With r²SCAN shifted to the HSE06 gap, we obtain for GdDyCu₂O₄ (P3̄m1) an ordinary refractive index at 589 nm of 2.23 and a n (E ∥ c, λ = 589 nm) of 2.05.
With r²SCAN+rVV10 shifted to the HSE06 gap, we obtain for DySBr (Pmmn) an index of refraction along a at a wavelength of 589 nm of 2.22, a refractive index at 589 nm for light polarized along b of 2.27 and a n (E ∥ c, λ = 589 nm) of 2.12.
Calculations on K₂MgZnP₂ (Ibam) with r²SCAN shifted to the HSE06 gap yield an index of refraction along a at a wavelength of 589 nm of 2.83, a refractive index at 589 nm for light polarized along b of 2.69 and a n (E ∥ c, λ = 589 nm) of 2.87.
With r²SCAN+rVV10 shifted to the HSE06 gap, we obtain for C3H5N5O6 (P-1) a 589 nm refractive index for polarization 35° off the c-axis of 1.61, a refractive index for 589 nm light polarised at an angle of 49° to the a-axis of 1.93 and an index of refraction at 54° to the b-axis for a wavelength of 589 nm of 2.06.
With r²SCAN shifted to the HSE06 gap, we obtain for rhombohedral BaBiO₃ an ordinary refractive index at 589 nm of 1.89 and a n (E ∥ c, λ = 589 nm) of 2.13.
With r²SCAN shifted to the HSE06 gap, we obtain for rhombohedral beta-CuSCN an ordinary refractive index at 589 nm of 1.97 and a n (E ∥ c, λ = 589 nm) of 2.68.
With r²SCAN shifted to the HSE06 gap, we obtain for Lu₂Ge₂O₇ (C2/m) a 589 nm refractive index for polarization 6° off the c-axis of 1.79, a refractive index at 589 nm for light polarized along b of 1.81 and a 589 nm index of refraction with vibration direction approximately normal to (100) of 1.82.
Calculations on C₂₄H₂₈Co₂ (P1̄) with r²SCAN+rVV10 shifted to the HSE06 gap yield an index of refraction at 28° to the b-axis for a wavelength of 589 nm of 1.77, a refractive index for 589 nm light polarised at an angle of 41° to the a-axis of 1.80 and a refractive index for 589 nm light polarised at an angle of 49° to the a-axis of 2.34.